wurtzite GaN in P63mc, Hf on Ga's site by DD-RSH-CAM → nearest-neighbour distance d_NN of Hf (neighbour: N), charge +1 2.02 angstrom, hafnium displacement from the lattice site in the +1 charge state 0.04 angstrom